DFT results

[HISS] extra O atom at an interstitial site near the amorphous ZrO2/amorphous Al2O3 interface, inside the amorphous ZrO2 film, 2.7 Å off interface 1, +2 state bonded to 1 aluminum and 1 oxygen, -2 state bonded to 3 aluminum (remark: one site in one model; includes a wider rearrangement of the stack; the defect moves or rebonds away from this site; not converged with the cell's size; its depth differs with its charge; the same calculation in HSE06 missed its lab check): transition level above valence band of amorphous ZrO2 (0/-2) = 2.33 eV